Simulation summary

crystal	symmetry	functional	magnetic moment per atom [μB per atom]
Sc13N15	P4/mmm	DFT (r2SCAN)	0.00
LaCuAs2	P4/nmm	r²SCAN+rVV10	0.00